Crystal	Space group	Method	Elastic Debye temperature [K]
Ba4CuAu2	C2/m	PET-OMat-S (machine-learned potential)	113.3
Ba2SrS3	P-3m1	GGA-PBEsol	274.3
monoclinic SrCuNiF6	C2, #5	GGA-PBEsol	325.1
monoclinic Ti2RhS4	C2/m, #12	GGA-PBEsol	482.7